Calculated properties

Task: estimate the one-shot HSE06 on r²SCAN+rVV10 orbitals and geometries result for a free-standing (001) film of 6 cation layers cut from polar orthorhombic (Pca21) ZrO2 (polar axis c, with 1 × (O²⁻ added on the positive face and O²⁻ taken off on the negative face) per 27 Å² cell, faces named by its polarization as cut) (remark: not checked against measurements; the film left that phase as it relaxed, and what it became depends on the search; the k-mesh can miss a band edge).
Answer: ionization potential E_vac − E_VBM at the positively polarized surface 7.82 eV, ionization energy (IE) at the face with negative polarization charge 8.09 eV, Eea (positively polarised face) 2.65 eV, χ (P⁻ surface) 2.92 eV and calculated VBM–CBM gap (counting any surface states) 5.17 eV

Q: What does r²SCAN+rVV10 give for a free-standing (110) film of 6 cation layers cut from tetragonal (P42/nmc) Hf0.5Zr0.5O2 (indexed on a 3.6 × 3.6 × 5.2 Å cell, Hf and Zr in alternate planes, with 1 HF taken up on each face per 26 Å² cell) (remark: the same calculation in HSE06 missed its lab check; it may have no barrier to the lower form; sensitive to the arrangement of H; only metastable; the k-mesh can miss a band edge)?
A: The ionization energy from the bulk VBM averaged over both surfaces is 8.14 eV.